DFT (PBEsol) run on ordered W0.5Mo0.5 [R-3m], external pressure of 6 GPa finished: lattice constant a = 2.947 Å, lattice constant c = 12.46 Å, density = 14.88 g/cm³, mean distance to the nearest neighbour = 2.684 Å, shortest distance from W to another atom = 2.684 Å
PET-OMat-S (machine-learned potential) run on Cd5Hg2S7 [R3m] finished: volume = 26.4 Å³/atom
MACE-MPA-0 (machine-learned potential) run on Li4PCl [R-3m], -1% biaxial strain in the (0001) plane finished: energy relative to the unstrained cell = 1.079 meV/atom, mean in-plane stress, positive in tension = -0.908 GPa
DFT (PBE) run on AlB2P2As [P3m1], +1% isotropic strain within the (10-10) plane finished: density of states within about 0.2 eV of the Fermi level = 0.234 states/eV per atom